- trigonal YSc3Al2N6 (space group P3m1), P3m1 order with 8% unlike pairs: DFT (PBE) energy relative to the P3m1 order with 17% unlike pairs 2.196 meV/atom
- trigonal ordered Mg0.5Zn0.5O (space group P3m1), P3m1 order with 33% unlike pairs: DFT (PBEsol) energy relative to the P3m1 order with 17% unlike pairs -3.959 meV/atom